First-principles data

Q: What does PET-MAD-S 1.6 (machine-learned potential) give for MgScTi2N (space group P4/mmm)?
A: The average volume per atom is 15.8 Å³/atom.

Task: estimate the r2SCAN meta-GGA result for LaRhTe (space group F-43m).
Answer: electron effective mass 0.37 m₀

Task: estimate the r2SCAN meta-GGA result for Ca4Pd (space group Pm-3m) (remark: without LO-TO splitting).
Answer: highest Γ-point phonon frequency 205 cm^-1

Task: estimate the r2SCAN+rVV10 result for K2Cd2OSe2 (space group C2/m) ((010) plane strained biaxially by -3%).
Answer: theoretical direct band gap 1.869 eV

Task: estimate the HSE06+D3(BJ) result for LiRhF4 (space group Cmmm) (remark: doubtful).
Answer: electron effective mass 7.24 m₀

Task: estimate the HSE06 hybrid DFT result for Fe6ZnSi (space group P4/mmm).
Answer: magnetization M 2.09 μB per atom

Q: What does DFT (PBEsol) give for Mg3Ta2O8 (space group R-3m)?
A: The theoretical direct band gap is 4.362 eV.

Task: estimate the r2SCAN meta-GGA result for CaScZnGa (space group F-43m).
Answer: electron-phonon coupling strength λ 0.352 and electronic mean free path ℓ at 300 K 7.950 nm

Task: estimate the HSE06 hybrid DFT result for MgZn3Se3Te (space group Cm).
Answer: ΔEf -0.91 eV per atom

Task: estimate the HSEsol result for NaK2P (space group Fm-3m).
Answer: theoretical direct band gap 0.941 eV

Task: estimate the DFT (PBEsol) result for cubic boron phosphide ([001]–[110] shear strain: +4.5%).
Answer: strain energy Es 13.73 meV/atom and tangential stress 8.464 GPa

Q: What does DFT (PBEsol) give for Ca2Au2AsP (space group P3m1) ([0001]–[11-20] shear strain: +5.4%)?
A: The mean nearest-neighbour (NN) spacing is 2.681 Å, the d_min(Ca–first shell) is 3.062 Å and the maximum first-shell Ca–neighbour separation r_max is 3.285 Å.

Q: What does DFT-LDA give for In2Ga3As4Sb (space group Cm)?
A: The ΔEf is -0.23 eV per atom.

Task: estimate the PBEsol+SOC result for RuPdZn2 (space group Fm-3m).
Answer: average volume per atom 13.4 Å³/atom

Q: What does DFT (PBEsol) give for MgAgCu2 (space group I-4m2)?
A: The intrinsic resistivity at 300 K is 3.6 μΩ-cm.

Task: estimate the rSCAN result for rock-salt NaBr (space group Fm-3m) (+2% uniaxial strain along [110]).
Answer: electron effective mass 0.32 m₀